DFT results

amorphous HfO2 with 6.7 OH per nm², reaction OH* + Hhfac → hfac* + H2O (Hhfac = hexafluoroacetylacetone (enol)), 1.19 nm² cell by HSE06-D3(BJ)//r²SCAN+rVV10 (remark: r2SCAN+rVV10 missed its lab check on barriers; one patch of a glass that a learned potential made) => apparent barrier (transition state vs. separated reactants) -1.44 eV, greatest barrier out of a local minimum on the reaction path 0.09 eV
amorphous SiO2 with a methylated surface, used as a model of SiOCH, having 2.8 Si-CH3 and 1.4 OH per square nanometer, reaction O-[C3H9Si]* + AlCl3 → O-AlCl2* + [C3H9Si]Cl at a full inhibitor layer of (dimethylamino)trimethylsilane (bound by SiMe3(NMe2) + H* → SiC3H9* + C2H7N; 0.7 per nm²), 1.45 nm² surface unit cell by rev-vdW-DF2//r²SCAN+rVV10 (remark: not checked against measurements; one patch of a glass that a learned potential made; the slab may have a lower form) => apparent barrier (transition state vs. separated reactants) 0.21 eV, surface reaction barrier starting from the adsorbed state 1.25 eV, reaction energy with the products still adsorbed, referenced to the separated reactants -0.97 eV, reaction energy from the separated reactants to the separated products 0.05 eV
clean Cu(111), reaction HfCp(NMe2)3 → C11H22HfN3* + H* (by C-H scission; HfCp(NMe2)3 = (cyclopentadienyl)tris(dimethylamido)hafnium) at a full inhibitor layer of 2,2,6,6-tetramethyl-3,5-heptanedione (enol) (bound by Hthd → C11H19O2* + ½ H2; 1.3 per nm²), 1.48 nm² surface unit cell by rev-vdW-DF2//r²SCAN+rVV10 (remark: not checked against measurements; the inhibitors move aside, over an unknown barrier) => apparent barrier (transition state vs. separated reactants) 0.32 eV, surface reaction barrier starting from the adsorbed state 1.10 eV, ETS(inhibited) − ETS(uninhibited), each at its best site 0.66 eV
bare W(110), reaction [C2H3O2]* + HfCp(NMe2)3 → NMe2* + [C2H3O2]Hf(C5H5)(NMe2)2* (HfCp(NMe2)3 = (cyclopentadienyl)tris(dimethylamido)hafnium) at a full inhibitor layer of acetic acid (bound by AcOH → C2H3O2* + ½ H2; 7.4 per nm²), less one molecule per cell,, 1.48 nm² cell by optB88-vdW//r²SCAN+rVV10 (remark: not checked against measurements; from a constrained structure, not a true saddle) => apparent barrier (transition state vs. separated reactants) 6.00 eV, surface reaction barrier starting from the adsorbed state 6.67 eV
clean TiN(100) surface, reaction [C6H6N]* + WF6 → F* + [C6H6N]WF5 at a full inhibitor layer of aniline (bound by aniline → C6H6N* + ½ H2; 4.5 per nm²), 1.78 nm² surface unit cell by rev-vdW-DF2//r²SCAN+rVV10 (remark: not checked against measurements; from a constrained structure, not a true saddle; other bonds change too; the top may be a constrained point on the way into the layer) => apparent barrier (transition state vs. separated reactants) 1.48 eV
clean Ru(0001), reaction Ru(tmm)(CO)3 → Ru(tmm)(CO)2* + CO* (Ru(tmm)(CO)3 = tricarbonyl(trimethylenemethane)ruthenium) at a full inhibitor layer of methanethiol (bound by MeSH → CH3S* + ½ H2; 6.3 per nm²), 1.57 nm² surface unit cell by rev-vdW-DF2//r²SCAN+rVV10 (remark: not checked against measurements; from a constrained structure, not a true saddle; the inhibitors move aside, over an unknown barrier; the top may be a constrained point on the way into the layer) => apparent barrier (transition state vs. separated reactants) 1.79 eV, ETS(inhibited) − ETS(uninhibited), each at its best site 5.13 eV
amorphous Si3N4, reaction Si-N + HF → Si-F + H-N of one molecule with one Si-N bond, at one 1.66 Å bond picked for a low transition state, with the attacked Si bonded to 4 N, and the leaving N to 3 Si at angles of 113° and 121° to the bond by r²SCAN on r²SCAN+rVV10 geometries (remark: barely checked against measurements; a learned potential made the glass; probably about 0.2 eV too low, to judge by coupled cluster on molecules; the attacked bond doesn't fully break) => reaction barrier measured from the free molecule and the empty glass -0.13 eV, activation energy relative to the molecule's lowest-energy state next to the bond 0.30 eV
amorphous Al2O3 surface bearing 7.2 OH groups per nm², reaction O-H* + WF6 → O-WF5* + HF at a full inhibitor layer of bis(dimethylamino)dimethylsilane (bound by SiMe2(NMe2)2 + H* → SiC4H12N* + C2H7N; 1.8 per nm²), less one molecule per cell,, 1.11 nm² surface unit cell by r²SCAN+rVV10 (remark: not checked against measurements; one patch of a glass that a learned potential made; the slab has a lower form) => apparent barrier (transition state vs. separated reactants) -0.34 eV, surface reaction barrier starting from the adsorbed state 0.75 eV, ETS(inhibited) − ETS(uninhibited), each at its best site 0.38 eV
amorphous TiO2 with 4.1 OH per nm², reaction O-[C3H9Si]* + Ti(NMe2)4 → O-Ti(NMe2)3* + [C3H9Si]NMe2 (Ti(NMe2)4 = tetrakis(dimethylamido)titanium) at a full inhibitor layer of (dimethylamino)trimethylsilane (bound by SiMe3(NMe2) + H* → SiC3H9* + C2H7N; 3.4 per nm²), less one molecule per cell,, 1.46 nm² cell by rev-vdW-DF2//r²SCAN+rVV10 (remark: not checked against measurements; one patch of a glass that a learned potential made) => apparent barrier (transition state vs. separated reactants) 1.54 eV, surface reaction barrier starting from the adsorbed state 2.26 eV, reaction energy with the products still adsorbed, referenced to the separated reactants -0.50 eV, reaction energy from the separated reactants to the separated products -0.33 eV
amorphous Si28B24N54C8H10 cell representing SiBCN with 8 at.% H, reaction B-C + H2 → B-H + H-C of one molecule with one B-C bond, single representative site, B-C length 1.55 Å, attacked B coordination 2 N + 1 C, leaving C coordination 2 B + 2 Si, angles at C of 99, 111 and 118 deg to the bond by rev-vdW-DF2 on r²SCAN+rVV10 geometries (remark: barely checked against measurements; the glass is a bond-switching model; other bonds change too; this glass's gap and easiest reactions may be those of defects; probably about 0.2 eV too low, to judge by coupled cluster on molecules) => reaction barrier measured from the free molecule and the empty glass 2.06 eV, activation energy relative to the molecule's lowest-energy state next to the bond 2.15 eV
bare Co(0001), reaction Hf(NMe2)4 → Hf(NMe2)3* + NMe2* (Hf(NMe2)4 = tetrakis(dimethylamido)hafnium) at a full inhibitor layer of butanethiol (bound by BuSH → C4H9S* + ½ H2; 6.1 per nm²), 1.47 nm² cell by optB88-vdW//r²SCAN+rVV10 (remark: not checked against measurements; a structure isn't fully relaxed; a surface atom is drawn up, over an unknown barrier; an inhibitor lifts off the surface, over an unknown barrier; from a constrained structure, not a true saddle; includes a rearrangement of the surface; the inhibitors move aside, over an unknown barrier) => apparent barrier (transition state vs. separated reactants) 3.64 eV, surface reaction barrier starting from the adsorbed state 4.33 eV
amorphous carbon-doped silicon oxide (SiCOH) with a methyl/Si molar ratio of two thirds (represented by Si27C18O45H54), reaction Si-O + NH3 → Si-NH2 + H-O of one molecule with one Si-O bond, attack on Si bonded to 3 O and 1 C, cleaving one 1.64 Å bond to O that bridges 2 Si at 130°, site chosen for low TS energy by r²SCAN on r²SCAN+rVV10 geometries (remark: barely checked against measurements; the glass is a bond-switching model; probably about 0.2 eV too low, to judge by coupled cluster on molecules) => reaction barrier measured from the free molecule and the empty glass 1.20 eV, activation energy relative to the molecule's lowest-energy state next to the bond 1.22 eV